Calculations on Mn6Si2B (P-62m, No. 189) with r2SCAN, for the best-conducting or the mean polarisation (remark: above a zero of ε1 at 0.96 eV that is too damped to count) yield a lowest plasmon energy ħω_p (highest-conductivity or averaged polarization) of 20.19 eV.
With r2SCAN, for the best-conducting or the mean polarisation, we obtain for Ti3NbC4 (Cmmm, No. 65) (remark: above a zero of ε1 at 1.18 eV that is too damped to count) a lowest plasmon energy ħω_p (highest-conductivity or averaged polarization) of 12.36 eV.
With r2SCAN, for the best-conducting or the mean polarisation, we obtain for FeNi2B (Pnma, No. 62) (remark: above a zero of ε1 at 6.13 eV that is too damped to count) a lowest plasmon energy ħω_p (highest-conductivity or averaged polarization) of 15.72 eV.
With r2SCAN+rVV10, for the best-conducting or the mean polarisation, we obtain for InSnSb (P3m1, No. 156) (remark: above a zero of ε1 at 0.89 eV that is too damped to count) a lowest plasmon energy ħω_p (highest-conductivity or averaged polarization) of 13.56 eV.
Calculations on Zr2Te3 (R-3) with r2SCAN, for the best-conducting or the mean polarisation (remark: above a zero of ε1 at 0.81 eV that is too damped to count) yield a lowest plasmon energy ħω_p (highest-conductivity or averaged polarization) of 17.12 eV.
Calculations on HoWC2 (Pnma, No. 62) with r2SCAN, for the best-conducting or the mean polarisation (remark: above a zero of ε1 at 1.26 eV that is too damped to count) yield a lowest plasmon energy ħω_p (highest-conductivity or averaged polarization) of 17.27 eV.
Calculations on ScZrNi2Sn2 (R3m, No. 160) with r2SCAN, for the best-conducting or the mean polarisation (remark: above a zero of ε1 at 0.87 eV that is too damped to count) yield a lowest plasmon energy ħω_p (highest-conductivity or averaged polarization) of 14.95 eV.
With r2SCAN, for the best-conducting or the mean polarisation, we obtain for MnZn8 (I4/mmm, No. 139) a lowest plasmon energy ħω_p (highest-conductivity or averaged polarization) of 12.79 eV.
With r2SCAN, for the best-conducting or the mean polarisation, we obtain for Pr12Ni6Sb (Im-3) (remark: above a zero of ε1 at 0.58 eV that is too damped to count) a lowest plasmon energy ħω_p (highest-conductivity or averaged polarization) of 11.98 eV.
With r2SCAN, for the best-conducting or the mean polarisation, we obtain for ZrInAl (I4_1/amd, No. 141) (remark: above a zero of ε1 at 0.96 eV that is too damped to count) a lowest plasmon energy ħω_p (highest-conductivity or averaged polarization) of 14.48 eV.
Calculations on Sc4Bi3Se (Cmmm, No. 65) with r2SCAN, for the best-conducting or the mean polarisation (remark: above a zero of ε1 at 0.69 eV that is too damped to count) yield a lowest plasmon energy ħω_p (highest-conductivity or averaged polarization) of 15.69 eV.
Calculations on TbOsGa3 (Pm-3m, No. 221) with r2SCAN, for the best-conducting or the mean polarisation (remark: above a zero of ε1 at 1.01 eV that is too damped to count) yield a lowest plasmon energy ħω_p (highest-conductivity or averaged polarization) of 17.04 eV.
Calculations on ZrPd6Cu (P4/mmm, No. 123) with r2SCAN, for the best-conducting or the mean polarisation (remark: above a zero of ε1 at 1.44 eV that is too damped to count) yield a lowest plasmon energy ħω_p (highest-conductivity or averaged polarization) of 9.27 eV.